DFT results

We ran r2SCAN+rVV10 on Th₃RuI₃ (P2₁/m) and found that its E_form is -0.97 eV per atom.
We ran DFT (r2SCAN) on the (102) surface plane of In₂GeS (I4̄2d) and found that its surface formation energy is 0.56 J m⁻².
When Ag₄₀TiSi₇O₃₂ (Cm) is calculated with r2SCANh, the E_form is -1.01 eV per atom.
We ran DFT (r2SCAN) on YRhSn₂ (Cmcm) and found that its average volume per atom is 21.8 Å³ per atom.
We ran r2SCAN+rVV10 on the (100) surface plane of B2 HfRu and found that its electron work function is 3.33 eV.
When Zr₂Co₁₇ (P6₃/mmc) is calculated with DFT (r2SCAN), the theoretical density is 8.59 g/cm3, the energy relative to competing phases is 28 meV/atom, the cohesive energy is 4.90 eV per atom and the total density of states (TDOS) at EF is 0.77 per eV per atom.
When Na₂CN₂ (C2/m) is calculated with r2SCAN+rVV10, the modulus of rigidity is 26 GPa and the Young's modulus E is 66 GPa.
We ran r2SCAN+rVV10 on the (310) surface plane of A15 Ta₃Au (Pm3̄n) and found that its surface formation energy is 2.94 J m⁻².